formula & system & theory & remark & result \\
\hline
intermediate in the aqueous cleavage of the Si-O bond of Si(CH3)2(OH)-OSiH3 (a cluster model of a low-k organosilicate) by water (helped by H3PO4) & 3 further explicit waters, etchant at 1 mol/L, associative path; at this point: adduct & B3LYP-D4/C-PCM & - & Si-O distance (bond to the leaving group) 2.112 Å \\
elementary step CH3CH* + O* → CH2CH* + OH* on Mo(321) & - & rev-vdW-DF2 & this method missed its lab check & activation barrier from the separately adsorbed reactants 1.03 eV \\